DFT results

compound; space group; functional; result
Cs2 F4 Hg1; I4/mmm; r2SCAN+rVV10; "ρ_calc 5.91 g/cm3; signed distance to the hull of all other phases (positive above) -5 meV atom⁻¹; atomisation energy per atom 3.29 eV/atom"
Nb1 Te2 Tl1; P-6m2; optB88-vdW; "ρ_calc 7.50 g/cm3; density of states at the Fermi level 0.69 per eV per atom"